{"compound": "TiN/o-ZrO2/TiN stack in short circuit ((001)-oriented Pca2_1 film, Ti-terminated (111) electrodes)", "system": "8 cation planes thick, rock-salt TiN strained to fit the film, abrupt single-domain model, polarization counted from cubic fluorite, with 1/2 F added for each outermost cation at its top interface", "method": "PBEsol on r²SCAN+rVV10 geometries", "remark": "not checked against measurements; a band edge is near the Fermi level in r2SCAN+rVV10, so carriers may spill into the film; electrons in the film probably pin an interface's barrier; such voltages were far off in lab checks, mostly with the wrong sign", "built-in bias Vbi (TE minus BE electron barrier, D = 0) [V]": 0.19}
{"compound": "hydroxylated α-quartz SiO2(0001) (9.7 geminal OH/nm²)", "system": "B atom (bonded to 3 H, and to O of the surface) of intact adsorbed BH3, adsorbed at an areal density of 0.70/nm²", "method": "HSE06 ΔSCF on r²SCAN+rVV10 geometries", "remark": "not checked against measurements", "shift in B 1s core ionisation energy relative to boron attached to 3 H in BH3 gas [eV]": -3.17}
{"compound": "p(2×1)-O/Mo(110) with O at 0.5 ML in 3-fold hollow sites", "system": "one impact of a neutral 25 eV Ar atom, incident along the normal, on a line that passes 0.97 Å from Mo 0.1 Å below the top and 1.70 Å from Mo at the top, slab at 0 K, depths below the host's highest atom, negative above it", "method": "r²SCAN molecular dynamics", "remark": "one trajectory, not a mean", "projectile nearest-neighbour distance after 38 fs [Å]": 1.77, "projectile nearest-neighbour distance after 53.2 fs [Å]": 2.22, "projectile nearest-neighbour distance after 65.1 fs [Å]": 2.48, "projectile nearest-neighbour distance after 76.2 fs [Å]": 2.91, "projectile nearest-neighbour distance after 97.8 fs [Å]": 3.45, "projectile nearest-neighbour distance after 108.6 fs [Å]": 3.82}
{"compound": "Sc–O bond cleavage in Sc(OH)2(H2O)-OSc(OH)2(H2O) (a cluster model of Sc2O3) by HF2⁻ in aqueous solution", "system": "3 extra explicit H2O, [etchant] = 1 M, incoming ligand coordinates to the metal first", "method": "PBE0-D3(BJ)/SMD//B3LYP-D4", "remark": "this method missed its lab check; includes the metal's uptake of water; the metal may hold too few waters; forms with a further bridge, which can be much lower, were left out", "Gibbs free energy change from the separated reactants to the product complex at 25 °C [kJ mol⁻¹]": -91.0}
{"compound": "Al3Zr (zirconium trialuminide)", "space_group": "I4/mmm, no. 139", "system": "D0_23 structure", "method": "PBEsol on rescaled r²SCAN geometries", "remark": "not checked against measurements", "bulk ballistic G/A along [1-10] (T = 300 K) [×10¹⁵ S/m²]": 0.435}
{"compound": "gas-phase reaction ZnH(C2H5) + H2 → ZnH2 + C2H6", "method": "transition-state theory with Eckart tunneling on ωB97M-V//ωB97X-D3(BJ)", "remark": "this method missed its lab check on rates", "log10 of the high-pressure-limit rate constant (cm³ molecule⁻¹ s⁻¹) at 100 °C": -33.9, "log10 of the high-pressure-limit rate constant (cm³ molecule⁻¹ s⁻¹) at 200 °C": -29.4, "log10 of the high-pressure-limit rate constant (cm³ molecule⁻¹ s⁻¹) at 300 °C": -26.3, "log10 of the high-pressure-limit rate constant (cm³ molecule⁻¹ s⁻¹) at 400 °C": -24.1}
{"compound": "4H-silicon carbide", "system": "pair made of a phosphorus substitutional on carbon and an interstitial hydrogen atom (P_C–H_i), at the h site of C, total magnetic moment 0 μ_B for q = +2 and 1 μ_B for q = +1, metastable configuration for q = +2", "method": "r2SCAN", "remark": "one charge is never the lowest (negative U); the pair isn't bound at some charges; one vibration describes it poorly; from an extrapolated curve; such barriers missed their lab check, and real ones can be far lower", "classical thermal barrier for electron capture from the 1D configuration-coordinate model, starting charge state +2 [eV]": 0.01, "Marcus-theory energy barrier to electron capture, initial charge +2 [eV]": 0.00, "Marcus hole-capture barrier, q = +1 [eV]": 0.03}
{"compound": "reaction HfCp2Cl2* → HfCp2Cl* + Cl* on Si-terminated HfSi(210) (axes b < c < a)", "method": "rev-vdW-DF2", "remark": "this method missed its lab check", "forward barrier Ea,fwd, referenced to the adsorbed reactant [eV]": 0.09, "apparent activation energy relative to the gas-phase reactant [eV]": -1.87}